Ag3RuY4 in P4/mmm; r²SCAN; ρ(300 K): 21 uOhm cm
RhTa2 in I4/mcm; r²SCAN; ρ(300 K): 64 uOhm cm